Q: What does PBEsol on HSE06 geometries give for Si on Zr's site next to a vacancy of O in monoclinic ZrO2 (P21/c) (charge +1, spin 1/2, on the O site with 3 Zr at a mean 2.09 Å, about C1 symmetry, nucleus: Zr with 6 O at 2.03 to 2.29 Å, with the most spin) (remark: hardly checked against measurements for such a metal; this charge is never the stable one; the orbital term is left out, and may be large; the isotropic part lacks core polarization)?
A: The b(⁹¹Zr) (axial hf coupling, A∥ = a + 2b) is -15.9 MHz.

Q: What does r2SCAN on HSE06 geometries give for the F–Y complex (F_O–Y_Hf) in hafnium zirconium oxide (HfZrO4) (Pc) (polar orthorhombic phase, Hf and Zr in alternate (001) planes, charge -1, spin 1/2, on the O site with 1 Hf and 2 Zr at a mean 2.11 Å, about C1 symmetry, nucleus: Zr with 7 O at 2.07 to 2.21 Å, 3.31 Å from the atom with the most spin) (remark: hardly checked against measurements for such a metal; this charge is never the stable one; the orbital term is left out, and may be large; the isotropic part lacks core polarization; in a test radical the isotropic part was over 25% off the all-electron value)?
A: The b(⁹¹Zr) (axial hf coupling, A∥ = a + 2b) is -3.59 MHz.